Calculations on rhombohedral AgInCl2 (space group R-3m) with DFT-PBEsol (remark: doubtful) yield a mean electron effective mass of 0.44 m_e.
With DFT-r2SCAN, we obtain for Al2PAs (space group P3m1) (+3.6% shear strain between [0001] and [1-100]) (remark: doubtful) a mean electron effective mass of 0.36 m_e.